transition-state theory on r²SCAN+rVV10 gives the etch step F2(g) → F (on a further Si and a further Si) + F (on a further Si), with the surface's Si-Si parted (the first reaction of F2 near the Si-Ge back bond of (*Ge)SiF3; once the site has reacted with 2 F2; Ge in place of two of the site's Si neighbours) on F-terminated Si(100)-(2×1), one F per dimer atom (simulation cell with a 1.18 nm² cross-section parallel to the surface) (remark: this method missed its lab check on barriers; another bond may react more easily; the saddle may be that of another motion) a log10 of the rate per empty site in s⁻¹ for gas-phase reactant at 1 Torr crossing the barrier at 25 °C of 4.6, a log10 of the rate per empty site in s⁻¹ for gas-phase reactant at 1 Torr crossing the barrier at 250 °C of 4.0, a log10 of the rate per empty site in s⁻¹ for gas-phase reactant at 1 Torr crossing the barrier at 600 °C of 3.8, a log10 of the rate constant (s⁻¹) from the adsorbed state at 25 °C of 11.3 and a log10 of the rate constant (s⁻¹) from the adsorbed state at 250 °C of 11.6.